Computed values

PbCdSn₂Sb₄ (I-4, #82) was studied in PET-OMat-S (machine-learned potential), where its single-crystal elastic constant C11 equals 40.86 GPa, its single-crystal elastic constant C12 equals 30.36 GPa, its single-crystal elastic constant C13 equals 27.91 GPa, its single-crystal elastic constant C33 equals 39.30 GPa and its single-crystal elastic constant C44 equals -0.83 GPa.

Within PET-MAD-S 1.6 (machine-learned potential), PdAuAgSn2 (P3m1) is found to have a single-crystal elastic constant C11 of 92.30 GPa, a single-crystal elastic constant C12 of 98.12 GPa, a single-crystal elastic constant C13 of 70.50 GPa, a single-crystal elastic constant C33 of 117.5 GPa and a single-crystal elastic constant C44 of 4.35 GPa.

Rh₂ZnSi₂ (P4/mbm, #127) was studied in SevenNet-0 (machine-learned potential), where its single-crystal elastic constant C11 equals 133.2 GPa, its single-crystal elastic constant C12 equals 219.7 GPa, its single-crystal elastic constant C13 equals 116.8 GPa, its single-crystal elastic constant C33 equals 225.9 GPa and its single-crystal elastic constant C44 equals 7.47 GPa.

Within PBEsol, Al₂WMo (Fm-3m, #225) (remark: doubtful: the cell is unstable against strain in DFT) is found to have a single-crystal elastic constant C11 of 112.0 GPa, a single-crystal elastic constant C12 of 232.6 GPa and a single-crystal elastic constant C44 of 125.6 GPa.

MoNiGe₂ (P4mm, #99) was studied in PET-OMat-S (machine-learned potential), where its single-crystal elastic constant C11 equals 142.5 GPa, its single-crystal elastic constant C12 equals 53.80 GPa, its single-crystal elastic constant C13 equals 60.30 GPa, its single-crystal elastic constant C33 equals 32.69 GPa and its single-crystal elastic constant C44 equals 1.35 GPa.

TiPdNiSn (F-43m, #216) was studied in MACE-MPA-0 (machine-learned potential), where its single-crystal elastic constant C11 equals 143.0 GPa, its single-crystal elastic constant C12 equals 147.2 GPa and its single-crystal elastic constant C44 equals 65.38 GPa.

V₂Ir₃Sn (P4/mmm, #123) was studied in MACE-MPA-0 (machine-learned potential) (remark: doubtful: the cell is unstable against strain in DFT), where its single-crystal elastic constant C11 equals 375.9 GPa, its single-crystal elastic constant C12 equals 133.9 GPa, its single-crystal elastic constant C13 equals 133.7 GPa, its single-crystal elastic constant C33 equals 280.4 GPa and its single-crystal elastic constant C44 equals -5.67 GPa.

LaSc₂O₄I (P4/mmm, #123) was studied in MACE-MPA-0 (machine-learned potential) (remark: doubtful: the cell is unstable against strain in DFT), where its single-crystal elastic constant C11 equals 177.3 GPa, its single-crystal elastic constant C12 equals 67.59 GPa, its single-crystal elastic constant C13 equals 10.36 GPa, its single-crystal elastic constant C33 equals 74.34 GPa and its single-crystal elastic constant C44 equals -16.25 GPa.